Calculated properties

compound  space group  method  result
CaAcAsTe  R3m  HSE06 hybrid DFT  calculated minimum direct band gap 2.01 eV; calculated band gap with SOC 1.25 eV; calculated smallest same-k valence-to-conduction gap with SOC 1.87 eV
Ag2Sc2PuS6  C2/m  r2SCAN meta-GGA  electron DOS effective mass 12 m0; effective density of states in the conduction band at 300 K 1e+21 per cm³; energy offset of the next same-spin conduction band 0.13 eV; hole effective mass m_p* 1.2 m0; hole DOS mass m_dh 2.2 m0; N_v at 300 K 8.4e+19 per cm³
Sr3O2I2  C2/m  r²SCAN+rVV10  mean atoms-in-molecules (AIM) basin volume for Sr 19.5 Å^3; mean atoms-in-molecules (AIM) basin volume for O 19.1 Å^3; mean atoms-in-molecules (AIM) basin volume for I 49.2 Å^3
BaIr4In2Sn4  I-42m  r2SCAN meta-GGA  Ba 5p orbital occupancy per atom 5.9; mean energy of the filled barium 5p states measured from the valence band edge -13.14 eV; Ir 5d orbital occupancy per atom 8.2; mean energy of the filled iridium 5d states measured from the valence band edge -2.52 eV; In 5s orbital occupancy per atom 1.3; mean energy of the filled indium 5s states measured from the valence band edge -5.43 eV